r2SCAN predicts that Y3Ir4P4 (space group Immm, no. 71) has a computed band gap with spin-orbit coupling of 0.00 eV.